| compound | symmetry | method | AFQMC cohesive energy [eV per atom] | correlation fraction of the cohesive energy (E_coh^corr/E_coh) [%] |
|---|---|---|---|---|
| BaBi2O6 | P-31m | AFQMC on cohesion (with the RPA's size correction) | 4.072 | 61 |